First-principles data

Formula & Space group & Case & Theory & Work function [eV] \\
\hline
LiSc$_2$S$_3$ & P$\bar{3}$m1 & (0001) surface & DFT-r2SCAN & 2.48 \\
A15 Nb$_3$Ga & - & (2 2 1) surface & DFT-r2SCAN & 3.91 \\